DFT results

Task: estimate the DFT (LDA) result for Li2BaBiP [I4mm].
Answer: average volume per atom 23 A^3/atom